Calculations on the Si_Hf–Y_Hf center in ferroelectric orthorhombic HfO2 (charge 0, spin 1/2, about C1 symmetry, nucleus: Hf with 7 O at 2.08 to 2.34 Å, 3.38 Å from the atom with the most spin) with hybrid DFT (HSE06) (remark: a lower, rearranged state exists; the electron may be partly the host's own; the isotropic part lacks core polarization) yield a ¹⁷⁷Hf principal hyperfine coupling constant (smallest in magnitude) of -10.4 MHz, a ¹⁷⁷Hf A-tensor eigenvalue of intermediate magnitude of -11.1 MHz and a principal component of A(¹⁷⁷Hf) with the largest absolute value of -11.7 MHz.